Computed values

transition-state theory on optB88-vdW//r²SCAN+rVV10 predicts that the reaction [C6H6N]* + AlCl3 → Cl* + [C6H6N]AlCl2 at a full inhibitor layer of aniline (bound by aniline → C6H6N* + ½ H2; 5.4 per nm²) on bare (111) face of copper (A = 1.48 nm², P = 10 Pa) (remark: not checked against measurements; a lower path may exist; a surface atom is drawn up, over an unknown barrier; an inhibitor lifts off the surface, over an unknown barrier; from a constrained structure, not a true saddle; includes a rearrangement of the surface; the final products' energy is unknown; with estimated vibrations) has a log10 of the net rate per site in s⁻¹, ignoring competing reactions (150 °C) of -19.5, a log10 of the net rate per site in s⁻¹, ignoring competing reactions (250 °C) of -15.7 and a log10 of the net rate per site in s⁻¹, ignoring competing reactions (350 °C) of -13.0. transition-state theory on optB88-vdW//r²SCAN+rVV10 gives the reaction C6H13S* → C6H13* + S* at a full inhibitor layer of hexanethiol (bound by HexSH → C6H13S* + ½ H2; 5.7 per nm²) on bare (0001) face of ruthenium (1.57 nm² of surface per supercell) (remark: r2SCAN+rVV10 missed its lab check on layers' densities and losses; the loss may only thin the layer; the product can fall back, so it assumes a further step that takes 1 s; the products may lie far above their lowest places; with estimated vibrations) a log10 of the net rate per site in s⁻¹, ignoring competing reactions (150 °C) of -3.0, a log10 of the net rate per site in s⁻¹, ignoring competing reactions (250 °C) of -2.5, a log10 of the net rate per site in s⁻¹, ignoring competing reactions (350 °C) of -2.1 and a log10 of the net rate per site in s⁻¹, ignoring competing reactions (450 °C) of -1.9. transition-state theory on optB88-vdW//r²SCAN+rVV10 predicts that the reaction Ru(PhEt)* + H2 → Ru(H2)* + PhEt on amorphous WO3 with 4.1 OH per nm² (a model of tungsten's native oxide), carrying the product of Ru(PhEt)(Et-chd) → Ru(PhEt)* + Et-chd (A = 1.46 nm², P = 10 Pa) (remark: not checked against measurements; a lower path may exist; a spin crossing wasn't calculated; its electronic state is in doubt; one patch of a glass that a learned potential made; the adsorbed product is no minimum; the precursor's own reaction is doubtful; the products lie above the transition state; the saddle covers only an earlier part of the step) has a log10 of the net rate per site in s⁻¹, ignoring competing reactions (150 °C) of -17.8, a log10 of the net rate per site in s⁻¹, ignoring competing reactions (250 °C) of -12.9, a log10 of the net rate per site in s⁻¹, ignoring competing reactions (350 °C) of -9.5 and a log10 of the net rate per site in s⁻¹, ignoring competing reactions (450 °C) of -7.1. transition-state theory on optB88-vdW//r²SCAN+rVV10 predicts that the reaction Ru(tmm)(CO)3 → Ru(tmm)(CO)3* (between the inhibitors; Ru(tmm)(CO)3 = tricarbonyl(trimethylenemethane)ruthenium) at a full inhibitor layer of ethanol (bound by EtOH → C2H5O* + ½ H2; 5.9 per nm²), less one molecule per cell, on bare (110) face of molybdenum (A = 1.54 nm², P = 10 Pa) (remark: not checked against measurements; a lower path may exist; from a constrained structure, not a true saddle; the inhibitors move aside, over an unknown barrier; the reference layer relaxed to a lower form; the top may be a constrained point on the way into the layer; with estimated vibrations) has a log10 of the net rate per site in s⁻¹, ignoring competing reactions (150 °C) of -10.8 and a log10 of the net rate per site in s⁻¹, ignoring competing reactions (250 °C) of -9.3. transition-state theory on optB88-vdW//r²SCAN+rVV10 gives the reaction Ru(tmm)(CO)3 → Ru(tmm)(CO)2* + CO (Ru(tmm)(CO)3 = tricarbonyl(trimethylenemethane)ruthenium) at a full inhibitor layer of (dimethylamino)trimethylsilane (bound by SiMe3(NMe2) + H* → SiC3H9* + C2H7N; 2.5 per nm²) on amorphous RuO2 film on Ru(0001) bearing 3.8 OH/nm² (model of the native oxide on Ru) (A = 1.57 nm², P = 10 Pa) (remark: not checked against measurements; a surface atom is drawn up, over an unknown barrier; from a constrained structure, not a true saddle; its electronic state is in doubt; one patch of a glass that a learned potential made; the true top may be higher; with estimated vibrations) a log10 of the net rate per site in s⁻¹, ignoring competing reactions (350 °C) of -12.9. transition-state theory on rev-vdW-DF2//r²SCAN+rVV10 predicts that the reaction AlHMe2 → AlC2H6* + H* (AlHMe2 = hydridodimethylaluminium) at a full inhibitor layer of (dimethylamino)trimethylsilane (bound by SiMe3(NMe2) + H* → SiC3H9* + C2H7N; 2.8 per nm²), less one molecule per cell, on OH-terminated amorphous SiO2 (4.1 OH nm⁻²) (A = 1.45 nm², P = 10 Pa) (remark: not checked against measurements; one patch of a glass that a learned potential made; the product can fall back, so it assumes a further step that takes 1 s; the slab has a lower form; with estimated vibrations) has a log10 of the net rate per site in s⁻¹, ignoring competing reactions (150 °C) of -0.9, a log10 of the net rate per site in s⁻¹, ignoring competing reactions (250 °C) of -2.8 and a log10 of the net rate per site in s⁻¹, ignoring competing reactions (350 °C) of -4.7. transition-state theory on HSE06-D3(BJ)//r²SCAN+rVV10 gives the reaction O-[C6H15Si]* + HfCl4 → O-HfCl3* + [C6H15Si]Cl at a full inhibitor layer of butyl(dimethylamino)dimethylsilane (bound by SiMe2(nBu)(NMe2) + H* → SiC6H15* + C2H7N; 2.5 per nm²) on OH-terminated amorphous HfO2 (6.7 OH nm⁻²) (A = 1.19 nm², P = 10 Pa) (remark: not checked against measurements; one patch of a glass that a learned potential made; with estimated vibrations) a log10 of the net rate per site in s⁻¹, ignoring competing reactions (150 °C) of -19.2, a log10 of the net rate per site in s⁻¹, ignoring competing reactions (250 °C) of -16.0 and a log10 of the net rate per site in s⁻¹, ignoring competing reactions (350 °C) of -13.7. transition-state theory on rev-vdW-DF2//r²SCAN+rVV10 gives the reaction [C3H3N2]* + Ru(EtCp)2 → EtCp* + [C3H3N2]Ru(EtCp)* (Ru(EtCp)2 = bis(ethylcyclopentadienyl)ruthenium) at a full inhibitor layer of imidazole (bound by imidazole → C3H3N2* + ½ H2; 3.9 per nm²) on bare TiN(100) (1.78 nm² cell, gas at 10 Pa) (remark: not checked against measurements; from a constrained structure, not a true saddle; other bonds change too; the product can fall back, so it assumes a further step that takes 1 s; with estimated vibrations) a log10 of the net rate per site in s⁻¹, ignoring competing reactions (150 °C) of -11.5, a log10 of the net rate per site in s⁻¹, ignoring competing reactions (250 °C) of -10.6 and a log10 of the net rate per site in s⁻¹, ignoring competing reactions (350 °C) of -11.1. transition-state theory on rev-vdW-DF2//r²SCAN+rVV10 gives the reaction Si-H* + MoF6 → Si-MoF5* + HF on 2×1 reconstruction of the Si0.5Ge0.5 (100) surface terminated with one hydrogen per dimerized atom (A = 1.22 nm², P = 10 Pa) (remark: this method missed its lab check on sticking probabilities; a higher saddle may lie on the way; a structure isn't fully relaxed; an electron probably moves on adsorption; one random arrangement of the alloy; with estimated vibrations) a log10 of the net rate per site in s⁻¹, ignoring competing reactions (150 °C) of -7.4, a log10 of the net rate per site in s⁻¹, ignoring competing reactions (250 °C) of -5.7, a log10 of the net rate per site in s⁻¹, ignoring competing reactions (350 °C) of -4.5 and a log10 of the net rate per site in s⁻¹, ignoring competing reactions (450 °C) of -3.7. transition-state theory on r²SCAN+rVV10 predicts that the reaction Ru(CO)3(tmm·H)* + H2 → RuH(CO)3(tmm·H)* + H* (with that H on an atom that held the fragment) on amorphous MoO3 with 4.1 OH per nm² (a model of molybdenum's native oxide), carrying the product of O-H* + Ru(tmm)(CO)3 → O-Ru(CO)3(tmm·H)* (A = 1.46 nm², P = 10 Pa) (remark: not checked against measurements; a lower path may exist; one patch of a glass that a learned potential made; the path was followed in a higher electronic state; the product can fall back, so it assumes a further step that takes 1 s; with estimated vibrations) has a log10 of the net rate per site in s⁻¹, ignoring competing reactions (150 °C) of -18.2, a log10 of the net rate per site in s⁻¹, ignoring competing reactions (250 °C) of -16.8, a log10 of the net rate per site in s⁻¹, ignoring competing reactions (350 °C) of -15.9 and a log10 of the net rate per site in s⁻¹, ignoring competing reactions (450 °C) of -15.3. transition-state theory on rev-vdW-DF2//r²SCAN+rVV10 gives the reaction Hf(NMe2)4 → C8H23HfN4* + H* (by C-H scission; Hf(NMe2)4 = tetrakis(dimethylamido)hafnium) at a full inhibitor layer of (dimethylamino)trimethylsilane (bound by SiMe3(NMe2) → SiC5H14N* + ½ H2; 1.9 per nm²), less one molecule per cell, on bare (111) face of iridium (A = 1.59 nm², P = 10 Pa) (remark: not checked against measurements; assumes that the H is carried off; with estimated vibrations) a log10 of the net rate per site in s⁻¹, ignoring competing reactions (150 °C) of 3.3, a log10 of the net rate per site in s⁻¹, ignoring competing reactions (250 °C) of 4.1 and a log10 of the net rate per site in s⁻¹, ignoring competing reactions (350 °C) of 4.0. transition-state theory on rev-vdW-DF2//r²SCAN+rVV10 gives the reaction C4H9S* + H2O → BuSH + OH* at a full inhibitor layer of butanethiol (bound by BuSH → C4H9S* + ½ H2; 6.1 per nm²) on bare (110) face of tungsten (A = 1.48 nm², P = 10 Pa) (remark: r2SCAN+rVV10 missed its lab check on layers' densities and losses; includes a rearrangement of the surface; the loss may only thin the layer) a log10 of the net rate per site in s⁻¹, ignoring competing reactions (150 °C) of -8.8, a log10 of the net rate per site in s⁻¹, ignoring competing reactions (250 °C) of -5.9, a log10 of the net rate per site in s⁻¹, ignoring competing reactions (350 °C) of -3.9 and a log10 of the net rate per site in s⁻¹, ignoring competing reactions (450 °C) of -2.8. transition-state theory on optB88-vdW//r²SCAN+rVV10 predicts that the reaction Si-H* + Ru(EtCp)2 → Si-Ru(EtCp)* + EtCpH (Ru(EtCp)2 = bis(ethylcyclopentadienyl)ruthenium) at a full inhibitor layer of butanethiol (bound by BuSH + NH2* → C4H9S* + NH3; 3.4 per nm²), less one molecule per cell, on Si(100)-(2×1):NH2,H (one pair per dimer, NH2 confined to one side of the dimer row) (A = 1.18 nm², P = 10 Pa) (remark: not checked against measurements; a spectator ligand has slipped on or left its metal; an unconfirmed saddle; crowded by its periodic images; its electronic state is in doubt; the separated products may be too high; with estimated vibrations) has a log10 of the net rate per site in s⁻¹, ignoring competing reactions (150 °C) of -16.4, a log10 of the net rate per site in s⁻¹, ignoring competing reactions (250 °C) of -12.5 and a log10 of the net rate per site in s⁻¹, ignoring competing reactions (350 °C) of -10.9. transition-state theory on HSE06-D3(BJ)//r²SCAN+rVV10 gives the reaction O-H* + Hf(MeCp)2Me(OMe) → O-Hf(MeCp)2Me* + MeOH (Hf(MeCp)2Me(OMe) = methoxo(methyl)bis(methylcyclopentadienyl)hafnium) on amorphous Si2N2O slab bearing NH2 (1.7 nm⁻²), OH (3.4 nm⁻²) and NH (3.4 nm⁻²) (A = 1.18 nm², P = 10 Pa) (remark: r2SCAN+rVV10 missed its lab check on sticking probabilities; its edge-sharing tetrahedra may be unusually reactive; one patch of a glass that a learned potential made; the slab has a lower form) a log10 of the net rate per site in s⁻¹, ignoring competing reactions (150 °C) of 3.1, a log10 of the net rate per site in s⁻¹, ignoring competing reactions (250 °C) of 1.9, a log10 of the net rate per site in s⁻¹, ignoring competing reactions (350 °C) of 1.0 and a log10 of the net rate per site in s⁻¹, ignoring competing reactions (450 °C) of 0.3. transition-state theory on rev-vdW-DF2//r²SCAN+rVV10 predicts that the reaction [C4H10O3P]H* + Hf(NMe2)4 → [C4H10O3P]Hf(NMe2)3* + HNMe2 (Hf(NMe2)4 = tetrakis(dimethylamido)hafnium) at a full inhibitor layer of butylphosphonic acid (bound by BuPO3H2 + OH* → PC4H10O3* + H2O; 4.5 per nm²), less one molecule per cell, on m-ZrO2(-111) hydroxylated with 4.5 bridging OH nm⁻² (A = 1.33 nm², P = 10 Pa) (remark: not checked against measurements; a chelated product may be lower; the reference layer relaxed to a lower form; the top may be a constrained point on the way into the layer; with estimated vibrations) has a log10 of the net rate per site in s⁻¹, ignoring competing reactions (150 °C) of 1.8, a log10 of the net rate per site in s⁻¹, ignoring competing reactions (250 °C) of 0.6 and a log10 of the net rate per site in s⁻¹, ignoring competing reactions (350 °C) of -0.1. transition-state theory on HSE06-D3(BJ)//r²SCAN+rVV10 predicts that the reaction Ru(tmm)(CO)3 → C7H5O3Ru* + H* (by C-H scission, and then H2O leaves to the gas; Ru(tmm)(CO)3 = tricarbonyl(trimethylenemethane)ruthenium) at a full inhibitor layer of 3-hexyne (bound by hexyne + H* → C6H11*; 2.8 per nm²), less one molecule per cell, on native oxide of Co metal (wurtzite CoO(0001) model, 5.7 bridging OH groups per nm²) (A = 1.40 nm², P = 10 Pa) (remark: not checked against measurements; from a constrained structure, not a true saddle; the highest top is that of the by-product's leaving; the true top may be higher; with estimated vibrations) has a log10 of the net rate per site in s⁻¹, ignoring competing reactions (150 °C) of -17.8, a log10 of the net rate per site in s⁻¹, ignoring competing reactions (250 °C) of -14.5 and a log10 of the net rate per site in s⁻¹, ignoring competing reactions (350 °C) of -12.3.